{"compound": "α-cristobalite SiO2(101) with 4.9 Si-CH3 per nm²", "system": "etch step (*O)3Si(CH3) + HF(g) + HF(g) → (*O)3SiF + CH4(g) + HF(g) (HF replacing CH3, with a second HF as the proton's relay), 1.63 nm² cell", "method": "transition-state theory on HSE06-D3(BJ)//r2SCAN+rVV10 with a ωB97M-V cluster correction", "remark": "r2SCAN+rVV10 missed its lab check on barriers", "base-10 logarithm of the first-order rate constant in s⁻¹ for reaction of the adsorbed reactant at 25 °C": -26.8, "base-10 logarithm of the first-order rate constant in s⁻¹ for reaction of the adsorbed reactant at 250 °C": -10.4, "base-10 logarithm of the first-order rate constant in s⁻¹ for reaction of the adsorbed reactant at 600 °C": -1.8}